Simulation summary

r2SCAN+rVV10 predicts that the reaction N-MoCl4* + N2H4 → N-MoCl3(NHNH2)* + HCl (co-reactant's ligand exchange; following N-H* + MoCl5 → N-MoCl4* + HCl; the grafted Mo is bonded to one N of the surface; one surface proton has also moved) on β-Si3N4(0001) with 6.0 NH2 and 6.0 NH per nm² (1.50 nm² cell) (remark: the saddle may be that of another motion) has a ΔZPE‡ (transition state minus adsorbed state) of -0.17 eV and a ZPE correction to the apparent activation barrier, measured from the separated reactants of -0.08 eV.
r2SCAN+rVV10 gives the reaction SnH4(g) + H* → SnH3* + H2(g) (exchange with a surface group; the two bonds swap partners) at a surface Ge atom on H-covered Ge(110) (1.36 nm² cell) a ΔZPE‡ (transition state minus adsorbed state) of -0.06 eV, a ZPE correction to the apparent activation barrier, measured from the separated reactants of -0.04 eV and a zero-point energy correction to the adsorption energy before reaction of 0.03 eV.
r2SCAN+rVV10 predicts that the etch step (*Ge)Ge(OH)3 + H2O(g) + H2O(g) → *GeH + Ge(OH)4(g) + H2O(g) (H2O breaking the last Ge-Ge back bond, with a second H2O as the proton's relay; once the site has reacted with 2 H2O) on Si<sub>0.5</sub>Ge<sub>0.5</sub>(100)-(2×1), with one H on each dimer atom (surface area of 1.22 nm² per cell) (remark: one random arrangement of the alloy) has a zero-point energy correction to the activation barrier, relative to the adsorbed state of -0.03 eV, a zero-point vibrational energy correction to the TS energy, with separated reactants as the zero of energy of 0.18 eV, a zero-point vibrational energy correction to the coadsorption energy of both reactants before reaction of 0.21 eV and a zero-point energy correction to the reaction energy, from separated reactants to separated products of -0.03 eV.
r2SCAN+rVV10 gives the reaction GeH4(g) + Cl* → H* + GeH3Cl(g) (exchange with a surface group; the two bonds swap partners) at a surface Si atom on biaxially strained Cl-covered Si(001)-(2×1), ε = +1.5% (A = 2.44 nm² per surface cell) a ΔZPE‡ (transition state minus adsorbed state) of -0.01 eV, a ZPE correction to the apparent activation barrier, measured from the separated reactants of 0.02 eV, a zero-point energy correction to the adsorption energy before reaction of 0.02 eV and a zero-point energy correction to the reaction energy from the separated reactants to the separated products of 0.03 eV.
r2SCAN+rVV10 gives the etch step CH3F(g) → CH3 (on 1 O) + F (on 1 Hf) (CH3F breaking its C-F bond) on bare m-HfO<sub>2</sub>(-111) surface (surface area of 1.31 nm² per cell) a zero-point energy correction to the activation barrier, relative to the adsorbed state of -0.04 eV, a zero-point vibrational energy correction to the TS energy, with separated reactants as the zero of energy of 0.01 eV, a zero-point correction to the adsorption energy before reaction of 0.05 eV and a ΔE<sub>ZPE</sub> for the reaction, from isolated reactants to product of 0.05 eV.
r2SCAN+rVV10 predicts that the etch step *WCl + *Cl → WCl2(g) (the W is an adatom, and takes Cl from the terrace) on W(110) with 0.9×10¹⁴ cm⁻² Cl adsorbed on the terrace (surface area of 1.13 nm² per cell) has a ΔE<sub>ZPE</sub> for the activation barrier of -0.01 eV.
r2SCAN+rVV10 gives the etch step *MoOF + *F → MoOF2(g) (the Mo is an adatom, and takes F from the terrace) on Mo(110) with 0.9×10¹⁴ cm⁻² F adsorbed on the terrace (surface area of 1.12 nm² per cell) a ΔE<sub>ZPE</sub> for the activation barrier of -0.02 eV.
r2SCAN+rVV10 predicts that the reaction SiH4(g) + H* → SiH3* + H2(g) (exchange with a surface group; the molecule's H atom bonds to the surface group's H atom, and the rest of the molecule stays on the surface) at a surface N adatom on AlN (0001) growth surface, 2×2, with N adatoms and H surface coverage (A = 1.00 nm² per surface cell) has a ΔZPE‡ (transition state minus adsorbed state) of -0.08 eV, a ZPE correction to the apparent activation barrier, measured from the separated reactants of -0.04 eV and a zero-point energy correction to the adsorption energy before reaction of 0.04 eV.
r2SCAN+rVV10 predicts that the reaction NH2* + H* → NH* + H2(g) (elimination from an adsorbed fragment; the group's H leaves with the other site's H) at two neighbouring top atoms (In-NH2 and In-H) on otherwise H-terminated InN(0001) (fractional H surface coverage 0.75, slab supercell with 1.30 nm² surface area per side) (remark: the surface rearranged as it relaxed) has a zero-point vibrational energy correction to the barrier height of -0.13 eV and a ΔZPE of reaction (to separated products) of -0.22 eV.
r2SCAN+rVV10 predicts that the reaction O-H* + (O)2Si(OEt)2* → (O)3Si(OEt)* + EtOH (later ligand exchange; following O-H* + Si(OEt)4 → O-Si(OEt)3* + EtOH and then O-H* + O-Si(OEt)3* → (O)2Si(OEt)2* + EtOH; the grafted Si is bonded to two O of the surface) on amorphous SiO<sub>2</sub> with 4.1×10¹⁴ OH/cm² (A = 1.45 nm² per surface cell) (remark: one patch of a glass that a learned potential made) has a zero-point vibrational energy correction to the barrier height of -0.04 eV.
r2SCAN+rVV10 gives the reaction Hf(NMe2)4 → Hf(NMe2)3* + NMe2* (dissociative adsorption) on bare InP(110) (1.47 nm² cell) (remark: the saddle may be that of another motion) a ΔZPE‡ (transition state minus adsorbed state) of -0.04 eV and a ZPE correction to the apparent activation barrier, measured from the separated reactants of 0.01 eV.
r2SCAN+rVV10 predicts that the etch step HF(g) → F (on 1 Ga) + H (on 1 O) (HF splitting its H-F bond, starting over Ga and O) on amorphous InGaZnO4 with 6.9 OH per nm² (1.16 nm² cell) (remark: one patch of a glass that a learned potential made; the surface is metastable, as it has a lower form) has a zero-point energy correction to the activation barrier, relative to the adsorbed state of -0.06 eV, a zero-point vibrational energy correction to the TS energy, with separated reactants as the zero of energy of 0.02 eV, a zero-point correction to the adsorption energy before reaction of 0.07 eV and a ΔE<sub>ZPE</sub> for the reaction, from isolated reactants to product of 0.11 eV.